We ran ωB97M-V/SMD//B3LYP-D4 on the first intermediate in the aqueous cleavage of the Si-As bond of SiH2(OH)-AsH2 (a cluster model of arsenic-doped silicon) by acid hydrolysis with H3O⁺ (3 further explicit waters, etchant at 1 mol/L, associative path; at this point: with the bond whole) and found that its Si-As WBO (bond to leaving group) is 0.81, its partial charge on the central Si from IAO population analysis is 1.07 e and its partial charge on the leaving arsenic from intrinsic atomic orbital analysis is 0.46 e.